Calculated properties

CoB(110) surface in I41/amd, 5.2 Å film
functional: PET-OMAD-S (machine-learned potential)
surface energy: 2.49 J/m2

MgNi4P2 in R-3m, (11-20) surface, 5.6 Å film
functional: r2SCAN+rVV10
surface energy: 1.71 J/m2

PuCu2Si2(100) surface in I4/mmm, 5.9 Å film
functional: HSE
remark: not the ground state; doubtful: it includes the strain energy of another functional's geometry
surface energy: 1.72 J/m2

Ca2CuO2Cl2(100) surface in I4/mmm, 9.6 Å film
functional: r²SCAN
surface energy: 0.97 J/m2

Rh3In4(0001) surface in R-3m, 21.7 Å film
functional: PET-OMAD-S (machine-learned potential)
surface energy: 1.07 J/m2

PdNi2Sn4 in C2/m, (110) surface, 7.8 Å film
functional: GGA-PBEsol
surface energy: 1.19 J/m2

CaRhSn2(001) surface in Cmcm, 7.5 Å film
functional: LDA
remark: doubtful: it includes the strain energy of another functional's geometry
surface energy: 1.20 J/m2

Ca3Sn(0001) surface in P63/m, 11.0 Å film
functional: vdW-DF3-opt1
remark: doubtful: it includes the strain energy of another functional's geometry
surface energy: 0.75 J/m2